First-principles data

| formula | space group | case | method | remark | result |
|---|---|---|---|---|---|
| Nb3Ru | Pm-3n | - | SCAN+rVV10 | - | theoretical energy band gap 0.00 eV |
| hexagonal Ca3AuAl3Si2 | P-62m | - | WC | doubtful | N(E) within ~0.2 eV of EF 0.214 states/eV per atom |
| tetragonal YCuIn3 | I4mm | - | PET-MAD-S 1.6 (machine-learned potential) | - | bulk elastic modulus 72 GPa |
| tetragonal LiGaS2 | P-4m2 | - | GGA-PBEsol | without LO-TO splitting | top zone-centre optical mode 408 1/cm |
| Sr2SnO2Se2 | C2/m | - | r²SCAN | - | formation energy from the elements -2.10 eV atom⁻¹ |
| Sc4Sb3Se | Pmm2 | - | r²SCAN-L | - | N(E) within ~0.2 eV of EF 0.423 states/eV per atom |
| Pd2Cl5F3 | Cm | - | GW (G₀W₀@r²SCAN) | doubtful | theoretical minimum direct band gap 1.381 eV |
| trigonal ordered W0.5Mo0.5Al5 | P312 | - | EAM (force field) | - | bulk elastic modulus 69 GPa |
| Cu2CdSiS2Te2 | Fmm2 | at 2 GPa | MACE-MPA-0 (machine-learned potential) | - | volume 23.3 Å³ per atom |
| monoclinic Cd2Sn2PAs3 | C2 | - | r²SCAN | - | polycrystalline shear modulus in the Voigt-Reuss-Hill approximation 27.11 GPa; Hill-averaged Young's modulus 70.30 GPa; Poisson's ratio from the Hill-averaged bulk and shear moduli 0.296; longitudinal sound velocity vl (polycrystalline) 4.166 km s⁻¹; polycrystalline shear wave velocity 2.241 km s⁻¹; θD from the mean sound velocity 246.5 K |
| tetragonal CaCuGaAl2 | I4mm | - | SCAN+rVV10 | - | formation energy from the elements -0.45 eV atom⁻¹ |
| tetragonal Au2CdSnTe4 | I-42m | - | PET-OMAD-S (machine-learned potential) | without LO-TO splitting | top zone-centre optical mode 168 1/cm |
| 1T-HfS2 | P-3m1 | [1-100] axis strained uniaxially by +3.6% | rev-vdW-DF2 | - | volume 22.5 Å³ per atom |
| tetragonal LaCoAl5 | P4/mmm | - | MACE-MPA-0 (machine-learned potential) | - | lowest zone-center optical phonon frequency (negative if imaginary) 107.4 1/cm |
| hexagonal Rb2Cu2SeTe | P-6m2 | - | WC | - | formation energy from the elements -0.58 eV atom⁻¹ |
| triclinic KVOBr3Cl | P1 | biaxial ε∥ = +1.5%, (001) plane | HSE06 | - | theoretical energy band gap 2.00 eV |